Calculated properties

Within DFT (PBEsol), monoclinic V2AgScO7 (#5) (-1.6% uniaxial deformation along [100]) is found to have a calculated smallest direct gap of 1.873 eV.

A sheet of PuI3 was studied in PBEsol+U, where its total magnetic moment per atom equals 1.3 Bohr magnetons per atom.

Nb2Os3Sn2 (R3m) was studied in AM05, where its V/N equals 18 Å3/atom.

Within r2SCAN meta-GGA, rhombohedral TcCaF6 (#148) (-2% biaxial strain parallel to (0001)) is found to have a calculated band gap E_g of 0.0 eV.

La3RuSn (Pm-3m) (at 1 GPa) was studied in vdW-DF-cx, where its V/N equals 31 Å3/atom.

monoclinic ordered Hf0.5Zr0.5WC2 (#10) was studied in PET-OMAD-S (machine-learned potential), where its isotropic shear modulus μ (Hill approximation) equals 168.6 GPa, its isotropic Young's modulus in the Voigt–Reuss–Hill (VRH) scheme equals 422.0 GPa, its ν (Hill average) equals 0.251, its longitudinal sound velocity v_l (polycrystalline) equals 6.316 km s⁻¹, its isotropic aggregate V_S equals 3.640 km s⁻¹ and its θ_D^el equals 538.1 K.

orthorhombic Ni3Mn3Li5Mg (#44) was studied in HISS, where its average DOS within approximately ±0.4 eV of the Fermi level equals 0.307 states/eV per atom, its DOS spin polarization near E_F equals -28.32 % and its largest local magnetic moment (spin contribution) equals 4.445 μB.

Within r2SCAN meta-GGA, tetragonal Zn4PdPt5 (#123) is found to have a mass density of 15.48 g/cc, a mean nearest-neighbour distance of 2.667 Å, a cell parameter a of 2.825 Å, a c lattice constant of 18.06 Å and an avg. NN distance at the Pd site (14 neighbors) of 2.941 Å.